Computed values

| compound | method | remark | per-path rate constant for hopping in the direction with the second-lowest barrier at 25 °C [s⁻¹] | per-path rate constant for hopping in the direction with the second-lowest barrier at 100 °C [s⁻¹] | per-path rate constant for hopping in the direction with the second-lowest barrier at 250 °C [s⁻¹] | per-path rate constant for hopping in the direction with the second-lowest barrier at 400 °C [s⁻¹] |
|---|---|---|---|---|---|---|
| single B adatom on the Al(110) surface | transition-state theory on r²SCAN+rVV10 | this method missed its lab check on barriers | 4e-06 | 0.020 | 340 | 77000 |